optB88-vdW predicts that YNbSe4 (P2/m) has a D(E) averaged from about 0.2 eV below to about 0.2 eV above EF of 0.183 states/eV per atom.
PBEsol predicts that Ge7C (Cm) has a minimum distance between any two atoms of 1.997 Å.
PBE+D3 gives neutral antisite carbon on the silicon sublattice (CSi) (site 2 of 2) in trigonal SnSi5C6 (P31m) (36 atoms per supercell) a calculated maximum gap around the Fermi energy of 2.329 eV and a calculated occupied-unoccupied gap of 2.329 eV.
Experimentally, Cu (Fm-3m) has a mean surface energy of 1.67 J/m² (near melting point). PET-OMat-S (machine-learned potential) predicts that the (0001) surface of hcp Cu (P63/mmc) (10.3 Å film) has a surface formation energy of 1.40 J/m².
PBE predicts that the orthorhombic titanium selenide TiSe(001) surface (Pnma) (12.5 Å thick layer) (remark: doubtful: this method may have relaxed the cell to another structure than the given one) has a D(E) averaged from about 0.2 eV below to about 0.2 eV above EF of 1.194 states/eV per atom.
RPBE predicts that the (001) surface plane of orthorhombic SrAg2Hg intermetallic (Cmcm) (11.3 Å thick layer) has a workfunction of 2.94 eV.
MACE-MPA-0 (machine-learned potential) gives RbC8 (P6/mmm) a K0 of 94 GPa.
PBE gives tetragonal vanadium tantalum carbide VTaC2 (P4/mmm) a D(E) averaged from about 0.4 eV below to about 0.4 eV above EF of 0.519 states/eV per atom.
r2SCAN+rVV10 predicts that Zn substituting for Ga in zinc-blende GaSb (F-43m) (1 in 16) (remark: doubtful: it includes the strain energy of another functional's geometry) has a substitution energy E_sub of 0.30 eV.
optB88-vdW predicts that the (0001) surface of Li3Al2 (R-3m) (14.0 Å film) has a calculated energy gap of 0.00 eV.
SevenNet-0+D3(BJ) (machine-learned potential) predicts that iodine on the selenium site (ISe) (site 3 of 4) in triclinic Bi3Sb3Se4Te5 (P1) (1-in-8 replacement) has a substitution energy E_sub of -0.24 eV.
PBE+D3(BJ) predicts that the trigonal InGa2PSb2(11-20) surface (P3m1) (6.5 Å thick layer) (remark: doubtful: it includes the strain energy of another functional's geometry) has a surface formation energy of 0.60 J/m².
PBEsol gives the (100) surface of CuMnAs (P4/nmm) (3.5 Å film) (remark: not the ground state) a D(E) averaged from about 0.2 eV below to about 0.2 eV above EF of 0.717 states/eV per atom, a spin polarisation near the Fermi level of -11.03 % and a maximum local spin moment of 2.987 μB.
PBE gives tetragonal MoCu2Al intermetallic (P4/mmm) a volume per atom of 13.5 A^3/atom.
r2SCAN+rVV10 gives aluminum on the lead site (AlPb) in tetragonal In4Sn3Pb intermetallic (I-42m) (1-in-4 replacement) (remark: doubtful: it includes the strain energy of another functional's geometry) a substitution energy E_sub of 0.49 eV.
PBE gives the trigonal hafnium zirconium vanadium nitride HfZrVN3(11-20) surface (P3m1) (4.7 Å thick layer) (remark: doubtful) an average nearest-neighbor distance of 2.048 Å, a film thickness (nucleus to nucleus) of 3.147 Å and a minimum distance between any two atoms of 1.894 Å.
PW91 gives the (10-10) surface of ScCuSi (P-62m) (16.4 Å film) a D(E) averaged from about 0.2 eV below to about 0.2 eV above EF of 0.273 states/eV per atom.
PBE predicts that a neutral interstitial hydrogen atom (H_i) in rhombohedral AlBAsSb (R3m) (28 atoms per supercell) has a total spin moment per cell of 1 μB and a maximum local spin moment of 0.223 μB.
TPSS predicts that a neutral interstitial oxygen atom (O_i) in hexagonal close-packed Re (36-atom supercell, referenced to the pure elements) (remark: doubtful: it includes the strain energy of another functional's geometry) has an energy of formation of 0.05 eV.
Experiment gives bulk InSn (phase not stated) a band gap of 0 eV (a metal, no gap). WC predicts that the (010) surface plane of monoclinic InSn intermetallic (C2/m) (6.8 Å thick layer) has a calculated energy gap of 0.00 eV.
PBEsol gives a neutral vacant germanium site (VGe) (next to 1 Pd, 5 Pt and 2 Si) in monoclinic Pt3PdGe2Si2 (Pm) (32 atoms per supercell) a mean outward relaxation of the nearest neighbours around the defect of -0.034 Å and a max. displacement of host atoms of 0.123 Å.
Measurements on Ta (Im-3m) find a mean surface energy of 2.5 J/m² (at the melting point). EAM (force field) predicts that the body-centered cubic Ta(110) surface (21.1 Å thick layer) has a surface formation energy of 1.97 J/m².
PET-OMat-S+D3(BJ) (machine-learned potential) predicts that the (11-20) surface of CaBe2As2 (P-3m1) (3.9 Å film) has a surface formation energy of 0.88 J/m².
PBE gives the orthorhombic ordered Si0.5Ge0.5(100) surface (Pmma) (hydrogen-terminated film, 4.0 Å thick) an ionisation energy of 5.05 eV.